Simulation summary

Calculations on YCu2Te3 (C2/m) with r2SCAN+rVV10 yield a volume of 26.9 A^3/atom.
With r²SCAN, we obtain for Mg36C (P-3m1) (no spin) a volume of 22.1 A^3/atom.
Calculations on tetragonal Sr16V7WO32 (strontium vanadium tungsten oxide) (P4/mmm, #123) with r2SCAN+U yield a volume of 13.5 A^3/atom.
With r²SCAN, we obtain for KIr2O6 (P-31m) a volume of 15.3 A^3/atom.